Computed values

When Va_As (q = 0) (site 4 of 5) in GaAl₇P₃As₅ (No. 6) (32-atom supercell) is calculated with r²SCAN, the calculated widest band gap in the vicinity of the Fermi level is 0.883 eV and the calculated occupied-unoccupied gap is 0.236 eV. We ran r2SCAN+rVV10 on Sb_Se (site 4 of 5) in Zr₂Pt₃Se₁₀ (No. 164) (1 in every 30 substituted) and found that its ΔE_sub is 2.40 eV.